Au₃CoCu₂Sn₆ [C2/m, no. 12] by HISS => electronic DOS in a window of about ±0.4 eV centered on the Fermi energy 0.287 states/eV per atom
Ag₃Pt [P-6m2, no. 187] by PBEsol => electronic DOS in a window of about ±0.4 eV centered on the Fermi energy 0.341 states/eV per atom, isotropic shear modulus μ (Hill approximation) 50.25 GPa, Hill-averaged Young's modulus 136.0 GPa, C11 253.0 GPa, C12 129.6 GPa, C13 96.54 GPa